Calculated properties

Task: estimate the WC result for cubic tantalum antimonide Ta₃Sb (space group Pm3̄n).
Answer: density of states within about 0.4 eV of the Fermi level 0.552 states/eV per atom

Q: What does PET-OMat-S (machine-learned potential) give for trigonal iridium germanide Ir₃Ge₂ (space group P3̄m1)?
A: The formation energy is -0.14 eV per atom.

Q: What does EAM (force field) give for orthorhombic Ti-Cu-Ni compound Ti₂Cu₅Ni₅ (space group Pmma) (2/2 superlattice)?
A: The shear modulus (Hill average) is 48.74 GPa, the Young's modulus (Hill average) is 128.3 GPa, the Poisson's ratio (Hill average) is 0.316, the longitudinal speed of sound in a polycrystal is 4.747 km/s, the transverse speed of sound in a polycrystal is 2.461 km/s and the elastic Debye temperature is 356.7 K.

Task: estimate the MS-B86bl result for fluorite-type platinum dialuminide.
Answer: density of states within about 0.4 eV of the Fermi level 0.389 states/eV per atom

Q: What does PBEsol+DMFT give for PdPtNi6 (space group P-6m2) (1 + 1 superlattice)?
A: The largest lasting moment of a d shell in the paramagnet is 0.417 μB, the largest instantaneous moment of a d shell is 1.054 μB and the mass enhancement of the quasiparticles is 2.393.

Q: What does PET-OMAD-S (machine-learned potential) give for orthorhombic Nb-Pd-In compound Nb₄PdIn (space group Cmmm)?
A: The volume is 17.4 Å³ per atom.

Task: estimate the DFT-r2SCAN result for monoclinic CsHTe (space group P2₁/m).
Answer: formation energy -0.68 eV per atom

Task: estimate the DFT-r2SCAN result for rhombohedral Hf₂CSe (space group R3m).
Answer: density of states within about 0.4 eV of the Fermi level 0.141 states/eV per atom

Q: What does DFT-PBEsol give for orthorhombic SnSeS (space group I2₁2₁2₁) (1/1 superlattice) (remark: doubtful: it relaxed to a cell whose proportions differ from the given one's by over 8%)?
A: The hole mass (harmonic mean over directions) is 0.425 m_e.

Task: estimate the SCAN result for rhombohedral sodium lithium tantalum oxide NaLiTa₂O₆ (space group R3) (1/1 superlattice).
Answer: formation energy -2.93 eV per atom

Task: estimate the r²SCAN+rVV10 result for monoclinic Ge₂SeTe (space group Pm).
Answer: formation energy -0.07 eV per atom

Task: estimate the DFT-PBEsol result for orthorhombic Sc-Ni-Zn compound ScNiZn (space group Imma).
Answer: volume 14.6 Å³ per atom

Task: estimate the DFT-PBEsol result for monoclinic BaCaZrPbO₆ (space group C2/m) (2/2 superlattice).
Answer: formation energy -2.57 eV per atom

Q: What does DFT-r2SCAN give for hexagonal magnesium cadmium telluride MgCdTe₂ (space group P6̄m2) (4/4 superlattice)?
A: The volume is 27.4 Å³ per atom.

Task: estimate the PET-MAD-S 1.6 (machine-learned potential) result for monoclinic Ag₂AsPSe₂ (space group P2₁/m) (1/1 superlattice).
Answer: shear modulus (Hill average) 9.36 GPa, Young's modulus (Hill average) 26.28 GPa, highest zone-centre vibration of the computed cell 396.2 cm⁻¹, Poisson's ratio (Hill average) 0.405, longitudinal speed of sound in a polycrystal 3.266 km/s and transverse speed of sound in a polycrystal 1.308 km/s

Task: estimate the DFT-PBEsol result for Pd4NiCu3 (space group P4/mmm).
Answer: formation energy -0.06 eV per atom

Task: estimate the RPA@r²SCAN result for davemaoite (monocalcium silicate) (space group Pm3̄m).
Answer: formation energy -3.12 eV per atom
Experimentally, CaSiO3 (pseudo-wollastonite) has a formation enthalpy of -377.4 kcal/mol.

Q: What does SCAN give for HfTiZnN (space group P2/m) (1 + 1 superlattice)?
A: The density of states within about 0.4 eV of the Fermi level is 0.459 states/eV per atom.

Task: estimate the DFT-PBEsol result for zircon (ZrSiO₄).
Answer: mean electron effective mass 3.08 electron masses

Q: What does DFT-r2SCAN give for orthorhombic indium gallium bismuth arsenide InGaBiAs (space group Pmm2) (3/3 superlattice)?
A: The formation energy is -0.16 eV per atom.

Task: estimate the OFR2 result for tetragonal Ti-W-Ru compound Ti₄WRu₃ (space group P4/mmm).
Answer: formation energy -0.58 eV per atom

Task: estimate the DFT-r2SCAN result for hexagonal cesium potassium barium antimonide CsKBa₂Sb₂ (space group P6̄m2) (2/2 superlattice).
Answer: volume 40.9 Å³ per atom

Task: estimate the rVV10 result for a freestanding sheet of ErHCl (parallel-stacked bilayer, Cl on top of Cl).
Answer: net magnetic moment 0.88 μB per atom

Task: estimate the DFT-r2SCAN result for orthorhombic Hf-Co-Ni-Pd compound Hf₄Co₂NiPd (space group Pmm2) (2/2 superlattice).
Answer: density 12.68 g/cm³, mean distance to the nearest neighbour 2.617 Å, lattice constant a 3.226 Å, lattice constant b 4.148 Å, lattice constant c 19.51 Å and mean distance from Ni to its 9 nearest neighbours 2.655 Å

Q: What does M11 give for monoclinic Al₄Se₃STe₂ (space group Cm)?
A: The calculated band gap is 7.94 eV.

Q: What does r²SCAN+rVV10 give for orthorhombic BaSrAu₃Al₄As (space group Pmm2) (1/1 superlattice)?
A: The calculated band gap is 0.00 eV.

Task: estimate the DFT-PBEsol result for tetragonal calcium disilicide (space group I4₁/amd).
Answer: density 2.662 g/cm³, mean distance to the nearest neighbour 2.547 Å, lattice constant a 4.224 Å, lattice constant c 13.46 Å and mean distance from Ca to its 12 nearest neighbours 3.154 Å
In the lab, it shows a density of 2.58 g/cm³ (α-ThSi2 type, high-pressure high-temperature synthesised form, X-ray diffraction) and a = 4.283, c = 13.52 Å (tetragonal).

Q: What does optB88-vdW give for monoclinic Ti₂Pd₂SiGe (space group P2₁/m) (2/2 superlattice) (remark: doubtful: it includes the strain energy of another functional's geometry)?
A: The formation energy is -0.69 eV per atom.

Task: estimate the OFR2 result for monoclinic YPtSiGe (space group C2/m) (2/2 superlattice).
Answer: density of states within about 0.4 eV of the Fermi level 0.317 states/eV per atom

Q: What does DFT-HSE06 give for orthorhombic Ru-Ni-Pt-Au compound Ru₂NiPt₈Au (space group Pmm2) (1/1 superlattice)?
A: The net magnetic moment is 0.75 μB per atom.

Q: What does DFT-PBEsol give for tetragonal Ni-Pt-Zn compound NiPtZn₆ (space group P4/nmm) (2/2 superlattice)?
A: The formation energy is -0.28 eV per atom.

Q: What does DFT-HSE06 give for tetragonal Mg-Ta-Pt-Au compound MgTaPtAu (space group P4/mmm) (2/2 superlattice)?
A: The density of states within about 0.4 eV of the Fermi level is 0.404 states/eV per atom.